Computed values

amorphous In-Ga-Zn oxide (In:Ga:Zn = 2:1:2), Zn atom (bonded to 4 O; 3.63 Å from the defect) at an O vacancy (charge +2; the missing O was bonded to 3 In and 1 Zn; nearest metals Zn at 2.0 Å, In at 2.2 Å, In at 2.6 Å, Zn at 2.8 Å and In at 3.2 Å) | HSE06 on r2SCAN geometries (remark: such values missed their lab check; a learned potential made the glass; the sign means little, as η is near 1) | quadrupole coupling C_Q of ⁶⁷Zn -21.3 MHz
amorphous InGaZnO4 of low density (5.24 g/cm³), Zn atom (bonded to 3 O and 1 H; to 4 O without the defect; 1.69 Å from the defect) at an O vacancy with one H 2.4 Å away (charge -1; as H on metal; the missing O was bonded to 1 Ga and 2 Zn; the metals nearest to the vacant site are Zn at 1.5 Å, Ga at 1.6 Å, Zn at 1.6 Å, Zn at 3.5 Å and Ga at 3.6 Å) | r²SCAN (remark: such values missed their lab check; a learned potential made the glass; metals trap two of the electrons, and in HSE06 such forms are almost never as stable as charge +1) | quadrupole coupling C_Q of ⁶⁷Zn -16.5 MHz | field-gradient asymmetry η 0.26
a-In–Ga–Zn–O with cation ratio In:Ga:Zn = 2:1:3, Zn atom (bonded to 4 O and 1 H; to 4 O without the defect; 1.86 Å from the defect) at an O vacancy holding one H (charge -1; as H on metal; the missing O was bonded to 2 In and 2 Zn; nearest metals In at 1.4 Å, In at 2.3 Å, Zn at 2.4 Å, Zn at 3.1 Å and Zn at 3.1 Å) | HSE06 on r2SCAN geometries (remark: such values missed their lab check; a learned potential made the glass; it may ionize in a larger cell; metals trap two of the electrons, and in HSE06 such forms are almost never as stable as charge +1) | quadrupole coupling C_Q of ⁶⁷Zn -18.9 MHz
amorphous In-Zn oxide (In:Zn = 5:1), Zn atom (neighbours O at 1.93, 2.01, 2.04, 2.16 and 2.26 Å; nearest metal Zn at 2.84 Å; 2.36 Å from the defect) at interstitial H (charge +1; as a hydroxyl; nearest metals Zn at 2.4 Å, In at 2.6 Å, Zn at 2.7 Å, In at 2.7 Å and In at 2.8 Å) | r²SCAN (remark: such values missed their lab check; a learned potential made the glass) | quadrupole coupling C_Q of ⁶⁷Zn -16.8 MHz | field-gradient asymmetry η 0.41